First-principles data

r2SCAN predicts that the (107) facet of V₇Mn₆Fe₂ (I4/mmm) has a surface energy γ of 2.50 J m⁻². r2SCAN gives the (100) facet of Ta₂O₅ (C2/m) a surface energy γ of 0.82 J m⁻². r2SCAN predicts that the (111) surface of NbNi6As (Pm-3m) (no spin) has a surface energy γ of 1.71 J m⁻². r2SCAN gives the (051) surface of Fe2Ga5N7 (Imm2) (remark: may be polar) a surface energy γ of 2.33 J m⁻². r2SCAN gives the (0001) facet of Gd₅Rh₁₁ (P3m1) a surface energy γ of 1.79 J m⁻². r2SCAN+rVV10 predicts that the (11-1) surface of Mg2Cd5Sb2Te4 (C2/c) (remark: perhaps lowered by a distortion) has a surface energy γ of 0.46 J m⁻². r2SCAN gives the (131) facet of ZrTcN₃ (Cmcm) a surface energy γ of 1.26 J m⁻². r2SCAN gives the (0001) facet of GaNbSi₂N₄ (P6̄m2) a surface energy γ of 0.31 J m⁻². r2SCAN+rVV10 gives the (100) facet of CuPd₂WTe₄ (P4̄2m) a surface energy γ of 0.59 J m⁻². r2SCAN+rVV10 predicts that the (0001) surface of BaC6 (P63/mmc) has a surface energy γ of 0.63 J m⁻². r2SCAN+D4 gives the (110) facet of LiBiO₂(OH)₂ (P2₁/c) a surface energy γ of 0.65 J m⁻². r2SCAN gives the (01-15) surface of SrBiAlTiO6 (R3) a surface energy γ of 1.20 J m⁻². r2SCAN+rVV10 predicts that the (101̄4) facet of TlBa₂F₅ (R3m) has a surface energy γ of 0.35 J m⁻². r2SCAN+rVV10 predicts that the (101̄0) facet of Li₂Ca₆NiCu₃As₆ (P6̄2m) (nonmagnetic calculation) has a surface energy γ of 1.00 J m⁻². r2SCAN predicts that the (010) surface of ZnBe3Se4 (Pmn21) has a surface energy γ of 0.46 J m⁻². r2SCAN predicts that the (110) facet of NaZnIn₂(PO₄)₃ (C2/c) has a surface energy γ of 0.58 J m⁻². r2SCAN+rVV10 gives the (010) facet of In₃AsSe₃ (Pm) a surface energy γ of 0.55 J m⁻². r2SCAN+rVV10 gives the (100) facet of CdTe₂ (Pa3̄) a surface energy γ of 0.35 J m⁻². r2SCAN gives the (110) facet of Ba₃₁CaTi₇SiN₃₂ (P1) a surface energy γ of 0.62 J m⁻². PBEsol gives the (210) surface of Ba3AgN (Pm-3m) (remark: perhaps lowered by a distortion) a surface energy γ of 0.28 J m⁻². r2SCAN+rVV10 gives the (001) facet of NaPt₂Al (P4/mmm) a surface energy γ of 0.78 J m⁻². r2SCAN predicts that the (001) surface of Zr2MoMnGe2 (P-4m2) has a surface energy γ of 1.69 J m⁻². r2SCAN gives the (123̄2) facet of Ag₄TiGe₃Te₈ (R3̄m) a surface energy γ of 0.26 J m⁻². r2SCAN predicts that the (110) facet of Ba₄Cd₄Ge₁₉ (I4̄3m) (remark: may be polar) has a surface energy γ of 0.66 J m⁻².